First-principles data

In-Zn-O in the amorphous phase (In:Zn at. ratio 1:1), O atom (bonded to 1 In and 3 Zn; 2.89 Å from the defect) at an O vacancy (charge +2; the missing O was bonded to 1 In and 3 Zn; nearest metals Zn at 2.3 Å, Zn at 2.3 Å, Zn at 2.5 Å, In at 2.5 Å and Zn at 3.0 Å) by r²SCAN (remark: such values missed their lab check; a learned potential made the glass) => quadrupole coupling C_Q of ¹⁷O 2.21 MHz, field-gradient asymmetry η 0.89
bare Ru(0001), surface Ru atom (bonded to 9 Ru, and to 2 C of the adsorbate; 0.1 Å above the adsorbate-free surface's top heavy atom; one of 2 alike) beside intact adsorbed 3-hexyne, coverage 0.99 per nm² by PBEsol ΔSCF on r²SCAN+rVV10 geometries (remark: its lab check passed, but had no case like this) => core-level Ru 3d5/2 binding energy (from the Fermi level, calibrated to one measured line) 279.84 eV, core-level Ru 3d5/2 binding-energy shift (relative to the substrate's own line) -0.15 eV
surface decomposition of C₂H₅* to CH₃CH* + H* on the Si termination of tetragonal-phase MoSi₂(112) by RPBE//rev-vdW-DF2 (remark: not checked against measurements) => reaction energy (each species adsorbed separately) 0.61 eV
a-InGaZnO₄ obtained at a quenching rate of 270 K ps⁻¹, In atom (with a share of the trapped electrons; neighbours O at 2.07, 2.17 and 2.43 Å; nearest metal Zn at 2.87 Å; 2.94 Å from the defect) at an O vacancy holding one H (charge -1; as H on metal; the missing O was bonded to 1 In, 1 Ga and 2 Zn; nearest metals Ga at 1.9 Å, Zn at 2.4 Å, Zn at 2.5 Å, In at 2.9 Å and Ga at 3.4 Å) by r²SCAN ΔSCF (remark: not checked against measurements; a learned potential made the glass; it may ionize in a larger cell; metals trap two of the electrons, and in HSE06 such forms are almost never as stable as charge +1; without the cell's charged background, about 0.2 eV higher per unit of positive charge) => core-level In 3d binding-energy shift (relative to its element's mean in the defect-free film) -0.66 eV
CH3C(CH2)OH adsorbed on Al-terminated RuAl(100) by rev-vdW-DF2 (remark: this method missed its lab check) => adsorption energy (negative if bound) -1.35 eV, formation energy (against CH4(g), H2O(g) and H2(g)) 1.99 eV
bilayer of α-In2Se3-type Ga2S3 (fourfold side down) in AbBcA CaAbC stacking, site letters run upward through the stack, cations lowercase and anions uppercase by rev-vdW-DF2 (remark: not checked against measurements) => valence band maximum relative to the vacuum above -6.960 eV, conduction band minimum relative to the vacuum above -6.640 eV
(Ca, Hf)-codoped w-GaN with Ca on 16.7% and Hf on 16.7% of cation sites, film orientation (0001), +2% biaxial strain, Ga₃₂Ca₈Hf₈N₄₈ simulation cell, one quasi-random structure by GGA-PBEsol (remark: the same calculation in r2SCAN+rVV10 missed its lab check) => optical permittivity perpendicular to c 6.44, optical permittivity along c 6.58
reaction Ni(tmeda)* → Ni(CH3N(CH3)CH2CHN(CH3)CH3)* + H* on Ni(111), tmeda: tetramethylethylenediamine by rev-vdW-DF2 (remark: the barrier may be too low, as DFT didn't follow the whole path) => C-H distance in the transition state (breaking bond) 1.59 Å, magnitude of the transition state's imaginary frequency (rigid slab) 806 cm-1, net Bader charge on the adsorbate in the transition state 0.30 e, zero-point correction to the forward barrier -0.18 eV
In-Ga-O in the amorphous phase (In:Ga at. ratio 1:5), In atom (bonded to 5 O; 2.52 Å from the defect) at interstitial H (charge -1; as H on metal; nearest metals Ga at 1.5 Å, Ga at 2.5 Å, In at 2.5 Å, Ga at 3.0 Å and Ga at 3.2 Å) by LAK on r²SCAN geometries (remark: such values missed their lab check, which had only other elements; a learned potential made the glass; usually not the lowest form at this charge; includes a lasting rearrangement of the glass) => quadrupole coupling C_Q of ¹¹⁵In -129 MHz
the gas-phase reaction GeH3(CF3) → GeH3 + CF3 by ωB97M(2)//PBE0-D3(BJ) => bond dissociation enthalpy at 298 K 324.0 kJ/mol
amorphous Al₂O₃ film surface with an areal OH density of 7.2/nm², reaction nPrCOOH → C4H7O2* + H* (nPrCOOH = butanoic acid), cell footprint 1.11 nm² by HSE06-D3(BJ)//r²SCAN+rVV10 (remark: r2SCAN+rVV10 missed its lab check on barriers; one patch of a glass that a learned potential made; the slab has a lower form) => activation barrier (from the adsorbed state) 0.03 eV, transition-state energy (relative to the separated reactants) -1.48 eV
SiBr₃CH₃* dissociation to SiBr₃* + CH₃* on Si-terminated WSi₂(112) (tetragonal phase) by optB88-vdW//rev-vdW-DF2 (remark: not checked against measurements) => reaction energy (each species adsorbed separately) -1.27 eV
amorphous HfO2 between Ru(0001) electrodes, O atom (bonded to 3 Hf at 2.04 to 2.23 Å; 5.2 Å into the amorphous HfO2 from the electrode's outer plane) in a stack by r²SCAN (remark: one small model of the interface; the stack has a lower, rebuilt form) => Bader charge of O (ground state) -1.34 e, gain of electrons on the atom with a core hole (in the bands within about 1 eV of the Fermi level) 0.00
Hf–O bond cleavage in Hf(OH)₃-OHf(OH)₃ (a cluster model of HfO₂) by H₃PO₄ in aqueous solution, extra explicit waters: 3, etchant: 1 M, path: new group binds to the metal first by ωB97M-V/SMD//B3LYP-D4 (remark: this method missed its lab check; includes the metal's uptake of water; the metal may hold too few waters; forms with a further bridge, which can be much lower, were left out) => electronic energy of the reactant complex relative to the separated reactants -190.1 kJ/mol, electronic energy of the first transition state relative to the separated reactants (Hf-O forms) -168.6 kJ/mol, electronic energy of the intermediate relative to the separated reactants (with the bond whole and a new group other than water on the metal) -221.3 kJ/mol, electronic energy of the second transition state relative to the separated reactants (Hf-O breaks) -158.4 kJ/mol, electronic energy of the product complex relative to the separated reactants -157.6 kJ/mol
the gas-phase dissociative electron attachment e⁻ + iPr → CMe2⁻ + H, parent molecule: isopropyl radical by PBE0-D3(BJ)//ωB97X-D3(BJ) (remark: not checked against measurements) => thermochemical threshold energy at 0 K 4.12 eV
isolated slab of 6 cation layers cleaved from bulk Fm-3m fluorite CeO₂ parallel to (100), surface loading of 4 H₂O for every 29 Å² of each face by HSE06 on r²SCAN+rVV10 geometries (remark: not checked against measurements; some molecules are loosely bound and turn easily; sensitive to the arrangement of H; the k-mesh can miss a band edge) => electron affinity (from the bulk band edge, mean of both faces) 4.57 eV
zinc-blende AlAs in F4̄3m, Al-site Pb (Pb_Al) by DD-RSH-CAM => distance from the Pb atom to its nearest neighbour, As (charge +1) 2.65 Å, displacement of the Pb atom from the lattice site (charge +1) 0.09 Å, distance from the Pb atom to its nearest neighbour, As (charge 0) 2.70 Å, displacement of the Pb atom from the lattice site (charge 0) 0.02 Å, distance from the Pb atom to its nearest neighbour, As (charge -1) 2.74 Å, displacement of the Pb atom from the lattice site (charge -1) 0.87 Å
gas-phase reaction SbF3 → SbF2 + F by a collision-limit estimate on r²SCAN-D4//PBE0-D3(BJ) (remark: not checked against measurements) => log10 of an upper bound on the high-pressure rate constant in s⁻¹ (200 °C) -36.4, log10 of an upper bound on the high-pressure rate constant in s⁻¹ (300 °C) -27.0, log10 of an upper bound on the high-pressure rate constant in s⁻¹ (400 °C) -20.4
monolayer H-MoSTe (S-Mo-Te from bottom to top) on monolayer WSe₂ with AbA BaB stacking, stacking sequence read from the bottom up, capital letters denote anions, lattice-matched by strain by rev-vdW-DF2 (remark: not checked against measurements) => electrostatic potential step (vacuum above minus below) 1342.3 mV, interlayer shear mode of rigid layers 15.8 cm-1, interlayer breathing mode of rigid layers 29.8 cm-1
cubic SiC in F4̄3m, under [110] uniaxial tensile stress by r²SCAN => distance between the Si-C neighbours that the load stretches most (at 12.5% tensile strain) 2.007 Å, distance between the Si-C neighbours that the load stretches most (at 15% tensile strain) 2.034 Å, distance between the Si-C neighbours that the load stretches most (at 17.5% tensile strain) 2.062 Å, distance between the Si-C neighbours that the load stretches most (at 20% tensile strain) 2.091 Å, distance between the Si-C neighbours that the load stretches most (at 22.5% tensile strain) 2.119 Å, distance between the Si-C neighbours that the load stretches most (at 25% tensile strain) 2.146 Å
aqueous cleavage of the Si-N bond of Si(OH)3-NHSiH3 (a cluster model of silicon nitride) by HO2⁻ (keeping its O-O bond), 3 additional explicit water molecules, 1 M etchant, associative mechanism by DLPNO-CCSD(T)/CBS//B3LYP-D4 plus ωB97M-V/SMD solvation (remark: this method missed its lab check) => Gibbs energy of the third intermediate relative to the separated reactants (adduct, 25 °C) 23.1 kJ/mol, Gibbs energy of the product complex relative to the separated reactants (25 °C) -23.5 kJ/mol
an O vacancy near the interface of amorphous Al2O3 on amorphous In3GaZn2O8, 5.4 Å into the amorphous In3GaZn2O8 from interface 1, at a site bonded to 3 In + 1 Zn by r²SCAN (remark: one site in one model; one charge is only metastable; the glass itself may hold the carrier; a nearby site is lower; a lower state of another sort isn't counted; not converged with the cell's size; a lower structure may be missing; the same calculation in HSE06 missed its lab check) => transition level above valence band of amorphous In3GaZn2O8 (+2/0) 1.52 eV
(Zn, Si)-codoped w-GaN with Zn on 16.7% and Si on 16.7% of cation sites, (0001) monodomain film, in-plane biaxial strain 0%, a single quasi-random Ga₃₂Zn₈Si₈N₄₈ configuration by GGA-PBEsol (remark: the same calculation in r2SCAN+rVV10 missed its lab check) => piezoelectric constant d33,f of a clamped film (along its normal) 1.93 pm/V
diamond cubic Si in Fd3̄m, In interstitial (Inᵢ), at the global minimum of its migration energy profile by HSE (remark: a rival form or path lies close; the same calculation in r2SCAN missed its lab check) => relaxation volume (charge +1, Fermi level at the valence band top) 21.0 Å³, relaxation volume (charge +1, Fermi level at the conduction band bottom) 18.1 Å³